DFT results

Cs6AuCuO2 (P-6m2) by DFT-PBEsol -> theoretical widest gap near the Fermi level 1.495 eV, theoretical gap between filled and empty levels 1.495 eV
Pb3ZrTi2O9 (P4mm, #99), neutral native zirconium interstitial (Zr_i), 30-atom cell by DFT-PBE -> theoretical widest gap near the Fermi level 0.795 eV, theoretical gap between filled and empty levels 0.000 eV
8H-ZnS, chlorine replacing sulfur (Cl_S) (site 4 of 4), 1 in 24 by DFT-PBE -> theoretical widest gap near the Fermi level 1.703 eV, theoretical gap between filled and empty levels 0.000 eV; vs lab value: undoped ZnS (8H, P63mc): band gap 3.83 eV
zinc-blende GaP (F-43m) by DFT (LDA) -> theoretical widest gap near the Fermi level 1.491 eV, theoretical gap between filled and empty levels 1.491 eV; vs lab value: band gap 2.3 eV (zinc-blende, indirect)
In2AlGaS6 (R3, #146) by HSE03 -> theoretical widest gap near the Fermi level 1.792 eV, theoretical gap between filled and empty levels 1.792 eV
InAlO3 (R32) by PBE0@PBE -> theoretical widest gap near the Fermi level 4.882 eV, theoretical gap between filled and empty levels 4.882 eV
ordered Cs0.25K0.75Cl (C2/m, #12) by HSE06@PBE -> theoretical widest gap near the Fermi level 6.218 eV, theoretical gap between filled and empty levels 6.218 eV
Ge2Sc2Te5 (P-3m1, #164), tin replacing scandium (Sn_Sc), 1 in 8 by DFT (LDA) -> theoretical widest gap near the Fermi level 0.716 eV, theoretical gap between filled and empty levels 0.000 eV